Task: estimate the rVV10 result for TiMoS<sub>2</sub>Se<sub>2</sub> (space group P3m1, no. 156).
Answer: energy of formation -0.9 eV per atom

Task: estimate the rev-vdW-DF2 result for AlGaB<sub>2</sub>N<sub>3</sub>Sb (space group R3m, no. 160) (1 + 1 superlattice).
Answer: energy of formation -0.4 eV per atom

Q: What does rSCAN give for HfNiAuSi<sub>2</sub> (space group I-4m2, no. 119) (remark: doubtful: it includes the strain energy of another functional's geometry)?
A: The energy of formation is -0.4 eV per atom.

Task: estimate the PBEsol result for Zr<sub>3</sub>GaN (space group Cmcm, no. 63).
Answer: energy of formation -1.2 eV per atom

Task: estimate the PET-OMat-S (machine-learned potential) result for Fe<sub>2</sub>CoNi<sub>4</sub>W (space group P4/mmm, no. 123) (1 + 1 superlattice).
Answer: energy of formation 0.0 eV per atom

Task: estimate the r2SCAN result for hexagonal Gd<sub>2</sub>O<sub>3</sub>.
Answer: energy of formation -3.7 eV per atom
When Gd2O3 (Ia-3) is measured, the formation enthalpy is -434 kcal/mol, or -3.764 eV/atom (298 K).

Q: What does HSE06 give for Ti<sub>4</sub>Cu<sub>3</sub>Ni<sub>3</sub> (space group Cmme, no. 67) (2 + 2 superlattice)?
A: The energy of formation is -0.2 eV per atom.

Q: What does optPBE-vdW give for AgGaSe2 (space group P-4m2)?
A: The energy of formation is -0.4 eV per atom.
In experiments on AgGaSe2 (I-42d), the formation enthalpy is -239.4 kJ/mol (298 K, EMF).

Task: estimate the rev-vdW-DF2 result for Ag3Sn (space group Imm2) (remark: doubtful: it includes the strain energy of another functional's geometry).
Answer: energy of formation 0.0 eV per atom
In experiments on Ag3Sn (Pmmn), the formation enthalpy is -16.8 kJ/mol, or -0.0435 eV/atom (298 K).

Q: What does PBEsol give for ZnHgAs2P2 (space group R3m) (2 + 2 superlattice)?
A: The energy of formation is 0.1 eV per atom.

Q: What does PBEsol give for RbKAuP (space group Ama2, no. 40)?
A: The energy of formation is -0.5 eV per atom.

Task: estimate the r2SCAN result for SrCo2Ga (space group Pmmn).
Answer: energy of formation -0.1 eV per atom

Task: estimate the r2SCAN result for ZrSnSi2O8 (space group I-4) (1 + 1 superlattice).
Answer: energy of formation -2.8 eV per atom

Q: What does PBEsol give for Ni<sub>2</sub>Pd<sub>2</sub>GeSi (space group P4/mmm, no. 123) (2 + 2 superlattice)?
A: The energy of formation is -0.4 eV per atom.

Task: estimate the RPA@r2SCAN result for Co2ZrSi2 (space group I4/mmm).
Answer: energy of formation -0.7 eV per atom

Task: estimate the vdW-DF2 result for TiGaRuIr (space group P3m1, no. 156) (3 + 3 superlattice) (remark: doubtful: it includes the strain energy of another functional's geometry).
Answer: energy of formation -0.5 eV per atom

Q: What does vdW-DF-C09 give for Rh2SnSiS2 (space group P21) (2 + 2 superlattice) (remark: doubtful: it includes the strain energy of another functional's geometry)?
A: The energy of formation is -0.6 eV per atom.

Q: What does HSE06 give for Co<sub>2</sub>AgSn (space group P4/mmm, no. 123) (remark: doubtful: it includes the strain energy of another functional's geometry)?
A: The energy of formation is 0.3 eV per atom.

Task: estimate the MACE-MPA-0 (machine-learned potential) result for PdPtZn<sub>2</sub>O<sub>4</sub> (space group R-3m, no. 166) (2 + 2 superlattice).
Answer: energy of formation -0.9 eV per atom

Q: What does PBEsol give for Nb<sub>3</sub>TaTiMo<sub>2</sub> (space group R3m, no. 160) (1 + 1 superlattice)?
A: The energy of formation is -0.1 eV per atom.

Q: What does PBEsol give for NbRu<sub>3</sub> (space group P6<sub>3</sub>/mmc, no. 194)?
A: The energy of formation is -0.1 eV per atom.

Task: estimate the LDA result for Sc<sub>3</sub>CuPt (space group P2/m, no. 10) (1 + 1 superlattice) (remark: doubtful: it includes the strain energy of another functional's geometry).
Answer: energy of formation -0.6 eV per atom

Task: estimate the r2SCAN result for InBiTeSe (space group R-3m) (2 + 2 superlattice).
Answer: energy of formation -0.4 eV per atom

Task: estimate the PBEsol result for Sc<sub>3</sub>AsS<sub>2</sub> (space group Immm, no. 71).
Answer: energy of formation -1.8 eV per atom